DFT results

When AgBTe2 (I-42d) is calculated with DFT (LDA), the calculated energy gap is 1.18 eV.
When copper metasilicate (CuSiO3) (R-3) is calculated with HLE17, the total magnetic moment per atom is 0.20 μB/atom.
When AlBP2 (P-4m2) (uniaxially strained by -1.5% along [110], zero transverse strain) is calculated with DFT-HSE06, the calculated energy gap is 1.24 eV.
When fluorite-type Sn2Pt (+2.4% isotropic strain within the (110) plane) is calculated with WC, the DOS within ~0.2 eV of EF is 0.386 states/eV per atom and the average Fermi velocity is 8.329 10⁵ m/s.
When PdPtS4 (P21/c) (at the lattice parameters of PtPdSe4) is calculated with rVV10, the min. optical phonon freq. at Γ (imag. as negative) is 16.68 1/cm.
We ran DFT-r2SCAN on CdGa2O4 (P-42m) (-1.2% biaxial strain in the (001) plane) and found that its min. optical phonon freq. at Γ (imag. as negative) is 84.37 1/cm, its orientationally averaged electronic relative permittivity εr,∞ is 3.577 and its long-wavelength index of refraction (isotropic average) is 1.891.
We ran DFT (LDA) on RuSrBa2Se6 (I4/m) and found that its DOS within ~0.2 eV of EF is 0.718 states/eV per atom, its spin polarisation of the electronic states near the Fermi level is -31.07 % and its largest on-site spin moment is 0.556 μB.
When SnCdBa (P63/mmc) is calculated with DFT-HSE06, the bulk modulus K is 34 GPa.